Task: estimate the PBEsol on r²SCAN+rVV10 geometries result for strontium replacing hafnium paired with a vacancy of oxygen at the 180-degree domain wall on (010) in polar orthorhombic (Pca21) Hf0.5Zr0.5O2 (polar layers in register with no change of tetragonal pattern, alternating cation planes normal to c, complex with q = 0 at (0, 0, 0) and (0.25, -0.25, 0.25) referred to the non-polar parent cell, O site in 3-fold coordination, domain boundary area of 53 Å² per complex, boundary moving while oxygen ions remain in their cation tetrahedra) (remark: not checked against measurements; the defect partly reverses its neighbours; the defect changes its form as the wall passes; a layer can be half reversed, so the wall's places are only nominal; the wall slides freely from some places; a lower form on the path isn't counted; a well on the path isn't counted; an upper bound).
Answer: maximum cumulative energy rise as the domain wall passes the defect, easier direction 0.602 eV and overall activation energy for the domain wall to cross the defect, harder direction 1.583 eV

Task: estimate the ωB97X-D3(BJ) result for gaseous Y(SiH3)Cl2⁻ (doublet, anion of: dichloro(silyl)yttrium).
Answer: Y partial atomic charge (Hirshfeld) 0.19 e, Hirshfeld partial charge on the silyl ligand -0.42 e, partial charge per Cl atom (Hirshfeld) -0.38 e, Hirshfeld ρ_s(Y) 0.92, net spin on the silyl (SiH₃) ligand in the Hirshfeld scheme 0.05 and Hirshfeld spin population per Cl atom 0.02

Q: What does r²SCAN on r²SCAN+rVV10 geometries give for a C atom (bonded to 3 H and Ga; C-Ga 2.03 Å) of intact adsorbed GaMe3 on O-precovered Ru(0001) (0.25 ML, hcp sites, 2×2) (adsorbate coverage of 0.99 per nm²) (remark: at best metastable, as a reacted form is lower)?
A: The ground-state q_Bader(C) is -0.42 e, the QTAIM charge of C in the presence of the core hole, including the hole's charge is -1.23 e and the Bader electrons gained by the adsorbate upon core-hole creation (overestimates the charge transfer) is 0.40.

Task: estimate the LAK ΔSCF on r²SCAN geometries result for a Zn atom (neighbours O at 1.97, 2.05, 2.14, 2.17 and 2.17 Å; nearest metal Zn at 2.78 Å) in amorphous In-Zn oxide (In:Zn = 1:3) (defect-free, quenched sample 1) (remark: not checked against measurements; a learned potential made the glass).
Answer: Zn 2p core-level shift (CLS) from the mean Zn binding energy in the pristine film -0.12 eV